Calculated properties

Compound	Space group	Functional	ΔHf [eV/atom]
Y4Ga12Ge	Im-3m	r²SCAN	-0.5